DFT results

According to MACE-MPA-0 (machine-learned potential), La3NiSn (P63/mmc) has a volume of 28.2 Å^3/atom.

At the PET-MAD-S 1.6 (machine-learned potential) level, CuZn3Ga (Cmcm) shows a volume of 14.3 Å^3/atom.